We ran PBEsol on HSE06 geometries on the (O_i + Mo_In) complex in cubic In2O3 (charge 0, spin 1/2, on the In site with 6 O at a mean 2.19 Å, about C1 symmetry, nucleus: Mo with 7 O at 1.80 to 2.38 Å, part of the defect and with the most spin) (remark: transition-metal guests' couplings missed their lab check; the orbital term is left out, and may be large) and found that its ⁹⁵Mo Fermi-contact hyperfine constant is 48.0 MHz and its molybdenum-95 axial hyperfine coupling b (A∥ = a + 2b) is 25.2 MHz.